According to AM05+U, TiSi2O6 (space group C222, orthorhombic) (P2 order with 67% unlike pairs) (remark: doubtful: it includes the strain energy of another functional's geometry) has a relative energy vs. the C222 ordering with 67% heteroatomic pairs of 0.009 meV/atom.